Computed values

| crystal | system | functional | remark | result |
|---|---|---|---|---|
| OH-terminated amorphous HfO2 (6.7 OH nm⁻²) | reaction [C7H8N]* + HfCl4 → Cl* + [C7H8N]HfCl3 at a full inhibitor layer of p-toluidine (bound by toluidine + OH* → C7H8N* + H2O; 4.2 per nm²), 1.19 nm² cell, gas at 10 Pa | transition-state theory on HSE06-D3(BJ)//r2SCAN+rVV10 | not checked against measurements; one patch of a glass that a learned potential made; with estimated vibrations | Arrhenius activation energy for desorption of the gaseous product at 250 °C 0.82 eV; log10 of the rate coefficient for desorption of the gaseous product in s⁻¹ at 250 °C 12.2 |
| bare TiN(100) | full inhibitor layer of iodoethane (bound by EtI → C2H5* + I*), 1.78 nm² cell, 1.7 molecules per nm² | r2SCAN+rVV10 | its electronic state is in doubt | mean C–Ti bond distance between adsorbate and surface 2.13 Å; average Bader charge on each molecule's largest adsorbed fragment -0.46 e; shift in the slab cell's dipole moment on inhibitor coverage, relative to the uninhibited surface (positive end towards vacuum counted as positive) -2.04 e Å |